DFT results

[HSE06] tetragonal intermetallic Co4Pt (space group I4/m, no. 87), (110) face, slab thickness = 8.0 Å (remark: doubtful): workfunction = 3.98 eV
[PBEsol] cubic Yb4As3 (ytterbium arsenide) (space group I-43d, no. 220), strontium atom occupying an ytterbium lattice site (Sr_Yb), on 1 of 16 sublattice sites: DOS near E_F (about ±0.4 eV) = 0.615 states/eV per atom
[vdW-DF-cx] rhombohedral MgZn6Te7 (magnesium zinc telluride) (space group R3m, no. 160), neutral zinc monovacancy (V_Zn) (site 5 of 6), vs. pure elements, 42 atoms/cell (remark: doubtful: it includes the strain energy of another functional's geometry): energy of formation = 1.88 eV
[PBEsol+D3(BJ)] cubic CsRbHgTe (cesium rubidium mercury telluride) (space group F-43m, no. 216), neutral cesium-on-rubidium antisite defect (Cs_Rb), vs. pure elements, 32 atoms/cell (remark: doubtful: it includes the strain energy of another functional's geometry): energy of formation = -0.20 eV
[PET-OMat-S (machine-learned potential)] tetragonal Ni5InP (nickel indium phosphide) (space group P4/mmm, no. 123), silver atom occupying a nickel lattice site (Ag_Ni) (12-fold site), on 1 of 20 sublattice sites: substitutional energy = 0.71 eV
[PET-OMAD-S (machine-learned potential)] rhombohedral intermetallic Mg5Zn (space group R32, no. 155), (10-10) face, slab thickness = 9.2 Å: surface formation energy = 0.72 J/m^2
[HSE06] La2NiAu2 (space group C2/m) (remark: doubtful: it includes the strain energy of another functional's geometry): ΔE_f = -0.68 eV per atom
[WC] tetragonal intermetallic SrRhGa3 (space group I4mm, no. 107), (100) face, slab thickness = 10.8 Å: DOS near E_F (about ±0.2 eV) = 0.538 states/eV per atom
[r2SCAN+SOC] tetragonal CaPdPtGe2 (calcium palladium platinum germanide) (space group I-4m2, no. 119), (100) face, slab thickness = 6.4 Å: DOS near E_F (about ±0.2 eV) = 0.370 states/eV per atom
[r2SCAN+rVV10] hexagonal ordered In0.5Ga0.5S0.5Te0.5 (space group P-6m2, no. 187), phosphorus atom occupying a tellurium lattice site (P_Te), on 1 of 8 sublattice sites: substitutional energy = 0.81 eV
[r2SCAN+D3(BJ)] trigonal Sn2Pt3SSe9 (space group P3m1, no. 156), neutral selenium monovacancy (V_Se) (site 3 of 9), vs. pure elements, 45 atoms/cell: energy of formation = 2.25 eV
[PBEsol] monoclinic ZrTaW2C4 (zirconium tantalum tungsten carbide) (space group P21/m, no. 11): ΔE_f = -0.37 eV per atom
[r²SCAN] tetragonal intermetallic Ti5Pd (space group P4/mmm, no. 123), neutral titanium self-interstitial (Ti_i), Ti-rich case, periodic cell with 24 atoms: energy of formation = 2.95 eV
[r2SCAN+D3(BJ)] trigonal W3VS4Se4 (space group P3m1, no. 156), neutral sulfur monovacancy (v_S) (site 1 of 4), 36-atom simulation cell: mean outward relaxation of the nearest neighbours around the defect = -0.038 Å, maximum atomic displacement in the host lattice = 0.038 Å
[HSE06] rhombohedral ordered ScTe0.5Se0.5 (space group R-3m, no. 166), (10-10) face, slab thickness = 11.4 Å: workfunction = 3.73 eV
[r²SCAN] orthorhombic intermetallic Ta3WMo8 (space group Immm, no. 71), (001) face, slab thickness = 4.8 Å: surface formation energy = 3.78 J/m^2
[PBEsol] orthorhombic Ag2TeSe4 (space group Pbam, no. 55), phosphorus atom occupying a selenium lattice site (P_Se) (2-fold site), on 1 of 16 sublattice sites: DOS near E_F (about ±0.4 eV) = 0.405 states/eV per atom
[r²SCAN] monoclinic MgCdZnS3 (magnesium cadmium zinc sulfide) (space group Cm, no. 8), neutral magnesium monovacancy (V_Mg), 36-atom simulation cell: calculated maximum gap around the Fermi energy = 2.327 eV, calculated energy gap between occupied and unoccupied states = 0.000 eV
[PBEsol] monoclinic Sc2Cu4Ni2Ge (scandium copper nickel germanide) (space group C2/m, no. 12): ΔE_f = -0.35 eV per atom
[HSE06] triclinic Pb7S2Te5 (space group P-1, no. 2), antimony atom occupying a lead lattice site (Sb_Pb) (next to 6 Te), on 1 of 14 sublattice sites: calculated maximum gap around the Fermi energy = 0.863 eV, calculated energy gap between occupied and unoccupied states = 0.000 eV
[HSE06] rhombohedral intermetallic PtPdNi2 (space group R3m, no. 160), (11-20) face, slab thickness = 6.7 Å: workfunction = 4.50 eV
[r²SCAN] trigonal Ti2TaB6 (titanium tantalum boride) (space group P-31m, no. 162): DOS near E_F (about ±0.4 eV) = 0.211 states/eV per atom
[TPSS] tetragonal Nb3ON2 (space group P4/mmm, no. 123): DOS near E_F (about ±0.4 eV) = 0.459 states/eV per atom
[HSE06] monoclinic PbCd3S4 (lead cadmium sulfide) (space group Cm, no. 8), (010) face, slab thickness = 10.5 Å: calculated smallest direct gap = 2.312 eV